Compound  System  Theory  Remark  ΔBE(Ti 2p3/2) vs. the substrate peak [eV]
bare TiN(100)  surface Ti atom (bonded to 5 N, and to Cl of the adsorbate; 0.1 Å above the adsorbate-free surface's top heavy atom) beside the adsorbed product of the step ZrCl4 → ZrCl3* + Cl*, coverage 0.86 per nm²  PBEsol ΔSCF on r²SCAN+rVV10 geometries  its lab check passed, but had no case like this; the product may have lower forms  0.45
hydroxylated anatase TiO2(001), with 4.7 terminal OH per nm²  surface Ti atom (bonded to 5 O, and to F of the adsorbate; 1.5 Å below the adsorbate-free surface's top heavy atom) beside reacted HF (split into F (on Ti) and H (on O)), coverage 0.78 per nm²  HSE06 ΔSCF on r²SCAN+rVV10 geometries  its lab check passed, but had no case like this; the real surface's full reconstruction is left out; other products may be lower; less sure for a transition metal in a compound  -0.10